First-principles data

compound; space group; system; method; remark; result
Y2ZrO5; Cmcm; -; SevenNet-0 (machine-learned potential); without LO-TO splitting; top zone-centre optical mode 675 cm^-1
InGa4BSb6; P3m1; -; DFT-PBEsol; -; formation enthalpy 0.08 eV atom⁻¹
cobalt digermanide; Fm-3m; -; DFT-PBEsol; -; bulk modulus B 143 GPa
Ba2LaZrO6; C2/m; at 4 GPa; DFT (r2SCAN); -; lowest q = 0 optical phonon frequency ν_opt (minus sign if imaginary) 67.89 cm^-1
Cd5ZnSSe5; R3; +0.5% biaxial strain in the (0001) plane; hybrid DFT (HSE06); -; "cell length a 7.423 Å; c 20.76 Å; mass density 5.302 g/cm^3; nearest-neighbor distance averaged over all atoms 2.540 Å; shortest Cd nearest-neighbour distance 2.543 Å; largest Cd–ligand distance in the first coordination shell 2.673 Å"
Hf3NbC2N2; Pmm2; -; LDA+SOC; -; mean density of states in a window of roughly ±0.2 eV centred on E_F 0.248 states/eV per atom
YMgLa2; Fm-3m; -; DFT (r2SCAN); -; "mass density 4.871 g/cm^3; nearest-neighbor distance averaged over all atoms 3.511 Å; cell length a 8.109 Å; mean distance d_avg of the 8 nearest atoms from the Y site 3.511 Å"
BeCd3SeTe3; Cm; -; r²SCAN+SOC; -; calculated lowest direct bandgap 1.076 eV
Hf2N2S; Immm; -1.2% uniaxial strain along [010]; hybrid DFT (HSE06); -; calculated lowest direct bandgap 3.210 eV
Cd6Te5Se; Cm; +2.25% biaxial strain in the (010) plane, other dimensions held; DFT-PBEsol; -; calculated E_g 0.30 eV
Na4Au2PSb; Amm2; -; hybrid DFT (HSE06); -; calculated lowest direct bandgap 0.770 eV
Hf2ZrVN4; P4mm; on the lattice of Hf2ZrTiN4; hybrid DFT (HSE06); -; net spin moment 0.30 Bohr magnetons per atom
Ba4SeTe3; Pmmm; -1.6% biaxial strain in the (001) plane; DFT (r2SCAN); -; "lowest q = 0 optical phonon frequency ν_opt (minus sign if imaginary) 41.19 cm^-1; average high-frequency dielectric constant 5.261; directionally averaged long-wavelength refractive index 2.294"
SbN9; R-3; at 6 GPa; evGW@r²SCAN; -; calculated lowest direct bandgap 4.240 eV
Ta2VCo2Ru; C2/m; -; DFT (r2SCAN); -; calculated E_g 0.00 eV
Sr6Te3S2Se; C2; -; DFT-PBEsol; -; bulk modulus B 41 GPa